{"formula": "monoclinic HfO2", "sg": "#14", "case": "rhodium substituting for hafnium, N↑ − N↓ equivalent to 1 μB at q = 0 and 0 μB at q = -1", "xc": "DFT-r2SCAN", "remark": "such barriers missed their lab check, and real ones can be far lower", "classical barrier to electron trapping by the defect in charge state 0, from configuration-coordinate curves [eV]": 1.60, "Marcus barrier for conduction-band electron capture by the 0 charge state [eV]": 2.03}
{"formula": "4H-SiC", "case": "interstitial rhodium, N↑ − N↓ equivalent to 1 μB at q = 0 and 0 μB at q = -1", "xc": "HISS", "remark": "the carrier changes its orbital on the way; from an extrapolated curve; such barriers missed their lab check, and real ones can be far lower", "classical thermal barrier for hole capture from the 1D configuration-coordinate model, starting charge state -1 [eV]": 1.19}
{"formula": "beta-Si3N4", "sg": "P63/m", "case": "Cr on Si's site, net spin 3 μB at charge -1 and 4 μB at charge -2", "xc": "DFT-HSE06", "remark": "such barriers missed their lab check, and real ones can be far lower", "classical barrier to electron trapping by the defect in charge state -1, from configuration-coordinate curves [eV]": 0.28, "Marcus barrier for conduction-band electron capture by the -1 charge state [eV]": 0.24}
{"formula": "InGaZnO4", "sg": "P2/m", "case": "Si on Ga's site next to a vacancy of O, with its cations ordered, on the O site with 1 Ga + 3 In neighbours at a mean 2.15 Å, net spin 0 μB at charge +3 and 1 μB at charge +2", "xc": "HISS", "remark": "one charge is never the lowest (negative U); the pair isn't bound at some charges; from an extrapolated curve; such barriers missed their lab check, and real ones can be far lower", "classical barrier to electron trapping by the defect in charge state +3, from configuration-coordinate curves [eV]": 0.06, "Marcus barrier for conduction-band electron capture by the +3 charge state [eV]": 0.07, "Marcus barrier for hole capture in charge state +2 [eV]": 1.43}
{"formula": "diamond cubic Si", "sg": "#227", "case": "defect pair of interstitial oxygen and a selenium substitutional, N↑ − N↓ equivalent to 1 μB at q = +1 and 0 μB at q = 0", "xc": "DFT-r2SCAN", "remark": "from an extrapolated curve; such barriers missed their lab check, and real ones can be far lower", "classical barrier to electron trapping by the defect in charge state +1, from configuration-coordinate curves [eV]": 0.41}
{"formula": "baddeleyite (ZrO2)", "case": "rhodium substituting for zirconium, N↑ − N↓ equivalent to 1 μB at q = -4 and 0 μB at q = -5, higher-lying local minimum at q = -4", "xc": "HISS", "remark": "one charge is never the lowest (negative U); it has rearranged away from the named sites; a lower electronic state was found; one vibration describes it poorly; such barriers missed their lab check, and real ones can be far lower", "classical barrier to electron trapping by the defect in charge state -4, from configuration-coordinate curves [eV]": 0.17, "Marcus barrier for conduction-band electron capture by the -4 charge state [eV]": 0.08}
{"formula": "low quartz (SiO2)", "case": "chromium substituting for silicon, N↑ − N↓ equivalent to 1 μB at q = +1 and 2 μB at q = 0", "xc": "DFT-HSE06", "remark": "such barriers missed their lab check, and real ones can be far lower", "classical thermal barrier for hole capture from the 1D configuration-coordinate model, starting charge state 0 [eV]": 0.06, "Marcus barrier for hole capture in charge state 0 [eV]": 0.04}
{"formula": "beta-Ga2O3", "case": "arsenic substituting for oxygen, O site in a shell of 4 Ga, mean radius 2.01 Å, charge states +5 and +4 with net moments of 0 μB and 1 μB respectively", "xc": "DD-r2SCAN", "remark": "it has rearranged away from the named sites; the same atoms are lower as another defect; one charge is never the lowest (negative U); an unsure charge correction; the host also self-traps holes; such barriers missed their lab check, and real ones can be far lower", "classical thermal barrier for hole capture from the 1D configuration-coordinate model, starting charge state +4 [eV]": 0.18}